HSE06 hybrid DFT predicts that Ta2VC [P63/mmc] (on the lattice of Ta2AlC) has a calculated band gap of 0.00 eV.